orthorhombic PdTa₃ (Cmmm), (100) surface plane, 3.4 Å thick film by hybrid DFT (HSE06) -> work function φ 4.33 eV
rhombohedral Co₃Sn₄ (R-3m), (0001) surface plane, 8.8 Å thick film by hybrid DFT (HSE06) -> work function φ 4.17 eV
monoclinic Ag₈ScZn₂ (C2/m), (110) surface plane, 11.9 Å thick film by DFT-LDA -> work function φ 4.24 eV
MnFe2PdNi2, (110) film, about 7 Å thick (on the ordered crystal's own axes), with Co for the outermost Mn by DFT (PBEsol) -> work function φ 4.66 eV